Computed values

At the ωB97X-D3(BJ) level, the reactant complex of the gas-phase reaction MoO2Br2 + B(OH)(OSiH3)2 → MoO2(OB(OSiH3)2)Br + HBr (singlet; second reactant: a molecular model of boron's hydroxyl; surface modeled: silica) shows a Mo-Br bond length (bond that breaks during the reaction) of 2.43 Å, a Mayer bond order of the Mo–Br bond broken in the reaction of 0.96, a H-O bond length (bond that breaks during the reaction) of 0.97 Å, a Mayer bond order of the H–O bond broken in the reaction of 0.87, a d(Mo–O) for the bond formed by the reaction of 2.47 Å and a Mayer bond order (MBO) of the Mo–O bond created during the reaction of 0.17.

At the ωB97X-D3(BJ) level, the gas-phase reaction MoO2Br2 + cyclo[OSiH2OSiH2] → MoO2(OSiH2OSiH2Br)Br (second reactant: a molecular model of a siloxane ring of two Si; surface modeled: silica) shows a length of the reacting Mo–Br bond in the first reactant of 2.38 Å, a Mayer bond index for the Mo-Br bond that reacts in the first reactant of 1.03, an atomic charge of Mo in the first reactant from Hirshfeld population analysis of 0.83 e, a Si–O bond length (reacting bond, second reactant) of 1.68 Å, a Mayer bond order in reactant 2 of the Si–O bond involved in the reaction of 1.06 and a partial atomic charge (Hirshfeld) on the reacting silicon of the second reactant of 0.5 e.